compound & space group & functional & Seebeck coefficient along the most conductive principal axis at 600 K without doping [μV/K] & Seebeck coefficient along the most conductive principal axis at 900 K without doping [μV/K] & intrinsic thermopower along the second most conductive direction at 600 K [μV/K] & intrinsic thermopower along the second most conductive direction at 900 K [μV/K] & S (undoped, third-best conducting axis, 600 K) [μV/K] & S (undoped, third-best conducting axis, 900 K) [μV/K] \\
\hline
Ba$_{2}$MgGa$_{2}$P$_{4}$ & C2/m & HSE06 + SOC & -882 & -615 & 643 & 514 & -332 & -208 \\